At the HSEsol level, In16PbS16Se7 [Cmm2, No. 35] shows a calculated band gap with SOC of 1.81 eV and a formation energy with respect to competing phases of 79 meV atom⁻¹.